First-principles data

According to r2SCAN on HSE06 geometries, a complex of a Nb dopant on a Hf site and the F interstitial (Nb<sub>Hf</sub>–F<sub>i</sub>) in monoclinic hafnium oxide (charge -1, spin 1/2, about C1 symmetry, nucleus: O with 2 Hf at 2.04 to 2.05 Å and 1 Nb at 2.09 Å, 2.09 Å from the atom with the most spin) (remark: the sign means little, as η is near 1) has a quadrupole coupling eQVzz/h of ¹⁷O of 1.28 MHz.